{"formula": "Si vacancy near the interface of SiO2 on the (1-100) face of 4H-SiC", "case": "4H-SiC side of interface 2, depth 5.6 Å, site with 4 C neighbors", "xc": "hybrid DFT (HSE06)", "remark": "one site in one model; this method missed its lab check", "effective Hubbard correlation energy U of the defect at charge -2 [eV]": 0.36, "effective Hubbard correlation energy U of the defect at charge -3 [eV]": 0.51}
{"formula": "otherwise clean GaN(10-10), strained by −1.5% in its plane", "case": "reaction NH3(g) + CH3* → NH2* + CH4(g) (exchange with a surface group; the molecule's H atom bonds to the surface group's C atom, and the rest of the molecule stays on the surface) at a surface Ga atom, a neighbouring N bears H, 1.28 nm² cell", "xc": "r2SCAN+rVV10", "remark": "the saddle covers only a later part of the step", "TS distance between the H and C atoms that become bonded [Å]": 1.32, "TS bond length of the N–H bond that is cleaved [Å]": 1.45, "TS bond length of the Ga–C bond that is cleaved [Å]": 3.83, "lower-bound estimate of the transition structure's imaginary frequency [cm-1]": 1107}